At the r2SCAN level, orthorhombic RuNiTaB<sub>2</sub> (Imm2, #44) shows a net magnetic moment μ of 0.0 Bohr magnetons per atom.

According to HSEsol, trigonal ScCaAsF<sub>2</sub> (P3m1, #156) has a net magnetic moment μ of 0.0 Bohr magnetons per atom.